Crystal; Symmetry; Case; Functional; Calculated E_gap [eV]; experimental value
Ba2CaB2Se6; C2/m; -; hybrid DFT (HSE06); 2.6; -
Zr₃AuAl₃Si₂; P6̄2m, no. 189; -; hybrid DFT (HSE06); 0.0; -
ordered Mg₀.₅Zn₀.₅O; P4/mmm, no. 123; uniaxially strained by +3% along [110], zero transverse strain; BEEF-vdW; 1.4; Mg0.5Zn0.5O (alloy): band gap 4.5 eV (film)
CuInGeTe₃Se; P1, no. 1; -; hybrid DFT (HSE06); 1.1; -
ScZr3Ga2; P-4m2; -; DFT-PBEsol; 0.0; -
In3Ga2AsSb4; R3m; -2.25% uniaxial strain along [0001]; DFT (LDA); 0.0; -
monoclinic hafnium oxide; -; +1% (010) biaxial strain; DFT (LDA); 3.9; unstrained HfO2 (monoclinic, P21/c): band gap 5.7 eV
BeAl₂Te₄; I4̄, no. 82; -; hybrid DFT (HSE06); 2.5; -
AgCoZnGa; F4̄3m, no. 216; -; DFT (r2SCAN); 0.0; -
GaMg₂Ge; R3m, no. 160; -; LDA (VWN); 0.0; -
Mg₂Cu₃P; R3̄m, no. 166; -; LDA (VWN); 0.0; -
NbIr; Cmmm, no. 65; -; hybrid DFT (HSE06); 0.0; NbIr (phase not stated): band gap 0 eV (a metal, no gap)